orthorhombic In2SiO5 (Pnnm) by PBE0 -> computed smallest valence-to-conduction band separation at the same k-point 4.76 eV, crystallographic density Dx 4.90 g/cm^3, energy relative to competing phases 53 meV/atom
tetragonal VSBr (I-4m2) by r2SCAN (remark: with a line 99% as strong at 229 cm⁻¹) -> ν (strongest IR line) 163 cm⁻¹
trigonal ZrTeS (P3m1) by r2SCAN+rVV10 -> mean free path above which phonons carry half of the heat at 300 K (Boltzmann transport, r²SCAN) 42.9 nm, four-phonon scattering rate of heat-carrying phonons normalized to their total rate at 300 K (Boltzmann equation, r2SCAN functional) 6.0 %
orthorhombic AgSbSe (Pmn21) by r2SCAN -> magnetic moment 0.00 μB per atom
rhombohedral Ga3O3(PO4) (R3m) by r2SCANh -> computed energy gap 5.26 eV
(041) orthorhombic PrTl2 surface (Cmmm) by r2SCAN -> E_surf 0.81 J/m²
orthorhombic Mg2CdSe2S (Cmc21) by HSE06 -> computed smallest valence-to-conduction band separation at the same k-point 3.11 eV, crystallographic density Dx 3.74 g/cm^3, energy relative to competing phases 30 meV/atom
rhombohedral Sr6YRh(BO3)6 (R-3) by harmonic phonons in HSE06 (as a correction to r2SCAN's) -> average phonon frequency (HSE06) 479 cm⁻¹, ZPE (HSE06) 89.0 meV/atom, minimum phonon frequency over cell-doubling q-points from HSE06 (negative values denote imaginary frequencies) 64 cm⁻¹, maximum phonon frequency (HSE06) 1368 cm⁻¹, per-axis RMS thermal displacement of Sr atoms at 0 K from HSE06 0.0411 Å, Sr mean force constant ⟨F⟩ from HSE06 109.1 N/m
cubic Sb3TeSe3 (I-43m) by r2SCAN+rVV10 -> atomic volume 29.2 Å³ per atom
monoclinic PbGeSe2 (Pm) by r2SCAN+rVV10 -> magnetic moment 0.00 μB per atom
Ti2Ni2In (P42/mnm), (112) surface, no spin by r2SCAN -> E_surf 1.94 J/m²
(111) monoclinic Co19Si8B4 surface (C2) by r2SCAN -> E_surf 2.36 J/m²
tetragonal Mn3FeCo4 (P4/mmm) by Meep, on r2SCAN -> wire-grid polarisation extinction ratio for 248 nm light 22.9 dB, WGP transmittance at 248 nm 52 %
rhombohedral K4MnBr6 (R-3c) by r2SCAN -> magnetic moment 0.00 μB per atom
K2NiF4-type Sr2VO4, u: 8.0, double counting: following, bands: r2scan, kelvin: 600 by r2SCAN+DMFT at 600 K with U = 8 eV -> sensitivity of the electrical resistivity to a factor-of-ten decrease in the assumed scattering rate 45 %, κe(600 K) from paramagnetic DMFT 3.5 W/m-K
cubic CaPb3Se4 (Pm-3m) by HSE06 -> computed energy gap 0.72 eV